Calculated properties

1. Ti4GaC2S (P-6m2): DFT-LDA (remark: doubtful: it includes the strain energy of another functional's geometry) formation energy per atom -1.2 eV per atom
2. Ni6Mn5Fe (C2/m): HSE (remark: doubtful: it relaxed to a cell whose proportions differ from the given one's by over 8%) formation energy per atom -0.2 eV per atom
3. Ca2TaHfO6 (R3): r²SCAN formation energy per atom -3.4 eV per atom
4. SrMnO3 (R-3c): LAK (remark: not the ground state) formation energy per atom -2.6 eV per atom
5. Ga4SnSe8 (R3m): r²SCAN formation energy per atom -0.5 eV per atom
6. RbNa2Cu3P2 (R-3m): GGA-PBEsol formation energy per atom -0.3 eV per atom
7. ScYSe3 (P21/m): r²SCAN formation energy per atom -2.0 eV per atom
8. chalcopyrite ZnGeAs2 (I-42d): HSE (remark: doubtful: it includes the strain energy of another functional's geometry) formation energy per atom -0.2 eV per atom; vs experiment: formation enthalpy -73.2 kJ/mol
9. C5As4 (R3c): optB88-vdW formation energy per atom 1.4 eV per atom
10. LaRhPdSbAs (P4/nmm): r²SCAN formation energy per atom -1.1 eV per atom
11. PdCo7Ge4 (P-3m1): MACE-MPA-0 (machine-learned potential) formation energy per atom -0.1 eV per atom
12. Cs2PtTe2 (Immm): MACE-MPA-0 (machine-learned potential) formation energy per atom -0.8 eV per atom